Q: What does DFT-r2SCAN give for Ti4BeZn3Cs8O16 [I-4]?
A: The net magnetic moment μ is 0.00 μB/atom.